DFT results

With PET-MAD-S 1.6 (machine-learned potential), we obtain for ordered Ga0.8Al0.2As0.2Sb0.8 in R3m a shear modulus (Hill average) of 31.01 GPa, a Young's modulus (Hill average) of 77.64 GPa, an elastic constant C11 of 97.84 GPa, an elastic constant C12 of 31.43 GPa, an elastic constant C13 of 25.28 GPa and an elastic constant C33 of 109.6 GPa.

Calculations on Hg_Cd^0 (site 4 of 5) in ordered Cd0.625Hg0.25Zn0.125S in P1 (32-atom supercell, referenced to the pure elements) with r2SCAN+rVV10 (remark: doubtful: it includes the strain energy of another functional's geometry) yield a formation energy of 1.18 eV.

With PBEsol+DMFT, we obtain for Cl_O (next to 1 Ni and 2 W) in wolframite nickel tungstate (site fraction 1/16) (remark: not the ground state) a largest lasting moment of a d shell in the paramagnet of 1.865 μB and a largest instantaneous moment of a d shell of 1.908 μB.

Calculations on K2LiGaP2 in Ibam with HSE06 hybrid DFT (remark: doubtful: it includes the strain energy of another functional's geometry) yield a formation energy of -0.61 eV/atom.

With HSE06 hybrid DFT, we obtain for V_Ti^0 (site 1 of 2) in Ti3CoS6 in R-3 (30-atom supercell, referenced to the pure elements) (remark: doubtful: it includes the strain energy of another functional's geometry) a formation energy of 2.79 eV.

Calculations on Ni substituting for Pt in VPt2Pd6 in Fmmm (1 in 6) with DFT (PBEsol) yield a density of states within about 0.4 eV of the Fermi level of 1.056 states/eV per atom, a spin polarisation near the Fermi level of -1.93 %, a net spin moment of the cell of 0.271 μB and a largest spin moment on one atom of 0.169 μB.

With optB88-vdW, we obtain for a LiAgC2(11-20) slab in P-6m2 (5.6 Å thin film) a theoretical band gap of 2.04 eV.

With MACE-MPA-0 (machine-learned potential), we obtain for Eu2IrPt3 in R-3m a volume of 19.4 Å³/atom.

With r2SCAN meta-GGA, we obtain for P_i^0 in Y2Pd6P3 in P31m (33-atom supercell, referenced to the pure elements) a formation energy of 0.02 eV.

Calculations on a MgTa4Rh5(110) slab in P4/mmm (8.2 Å thin film) with r2SCAN meta-GGA yield a surface energy of 2.44 J/m2.

With r2SCAN meta-GGA, we obtain for Y5ScAsS5 in P1 a mean distance from Y to its 6 nearest neighbours of 2.779 Å.

Calculations on ScRhCuSi2 in I-4m2 with HSE06 hybrid DFT yield a theoretical band gap of 0.00 eV.